Computed values

According to r2SCAN, a Sn dopant on an As site (SnAs) (9-fold site) in hexagonal CaRh6As4 [P-6m2, no. 187] (1 in 12) has a ΔE_sub of 0.5 eV.
According to PBEsol, Ru substituting for Fe in FeCoPt2 [Cmmm] (1 in 8) has a DOS within ~0.4 eV of E_F of 1.020 states/eV per atom, a spin polarization near E_F of -43.93 %, a total magnetic moment per cell of 41.07 μB and a maximum spin magnetic moment on a single atom of 2.983 μB.
According to PBEsol, tetragonal ScCo2NiC [P4/mmm, no. 123] has a lattice parameter a of 3.752 Å and a cell length c of 3.847 Å.
According to r2SCAN, neutral Sn on the La site (SnLa) (next to 1 P, 2 Sn and 3 Te) in monoclinic La4SnPTe2 [P2/m, no. 10] (32-atom cell) has a DOS within ~0.4 eV of E_F of 0.313 states/eV per atom.
According to PBEsol+DMFT, a neutral Pd vacancy (VPd) in cubic Sc2PdAg [Fm-3m, no. 225] (32-atom cell) has a largest screened d-shell local moment in the paramagnetic phase of 0.007 μB and a largest instantaneous d-shell magnetic moment of 0.743 μB.
At the optPBE-vdW level, the (010) surface of AgCuAl [P21/m] (6.6 Å film) (remark: doubtful: it includes the strain energy of another functional's geometry) shows a surface energy of 0.9 J/m2.
At the HSE06 level, the (11-20) surface plane of trigonal MgPb2SSe2 [P3m1, no. 156] (8.2 Å film) shows a calculated E_g^dir of 2.405 eV.
According to HSE06, neutral H in an interstitial position (H_i) in tetragonal VW2B2 [P4/mbm, no. 127] (30-atom cell, from the pure elements) (remark: doubtful: it includes the strain energy of another functional's geometry) has a defect formation energy of 1.0 eV.
According to r2SCAN, a Cu dopant on a Mg site (CuMg) in cubic Mg4Rh7As6 [Im-3m, no. 229] (1 in 8) has a DOS within ~0.4 eV of E_F of 0.333 states/eV per atom.
At the PBEsol level, tetragonal CsRbK2Na4Se4 [I4mm, no. 107] shows a m_h* (harmonic average over directions) of 1.185 m_e, a G_H of 10.39 GPa, a Hill-averaged Young's modulus of 26.83 GPa, a frequency of the highest optical mode at Γ in the computed cell of 215.1 cm^-1, a ΔE_mix vs. P4mm RbKNa2Se2 and P4mm CsKNa2Se2 of 0.848 meV/atom and a VRH Poisson's ratio of 0.291.
According to PET-OMAD-S (machine-learned potential), BaZn2InSn [P4/nmm] has an average volume per atom of 24 Å^3/atom.
At the r2SCAN level, a neutral Zr vacancy in Zr3RhCu2Al3 [P31m] (27-atom cell, from the pure elements) shows a defect formation energy of 3.9 eV.